DFT results

La4Ni2Zn2BC (I4/mmm)
functional: r2SCAN+SOC
V/N: 22 Å³/atom

WGa₂ (Cmcm)
functional: MS-B86bl
V/N: 15 Å³/atom

Mg₂Zn₃SSe₄ (R3m), +1.6% (101̄0) biaxial strain
functional: PET-OMat-S (machine-learned potential)
V/N: 25 Å³/atom

BaNiCu2 (R-3m)
functional: SCAN
V/N: 20 Å³/atom

ordered Al₀.₅Ga₁.₅Se₃ (Cm)
functional: DFT (LDA)
V/N: 26 Å³/atom

ordered Ge₀.₇₅Si₀.₂₅ (C2/m)
functional: GFN1-xTB (tight binding)
V/N: 24 Å³/atom

Rb₂LaBiTe₄ (P2/m)
functional: WC
V/N: 39 Å³/atom

TiRuNiAl (F4̄3m)
functional: DFT-PBEsol
V/N: 13 Å³/atom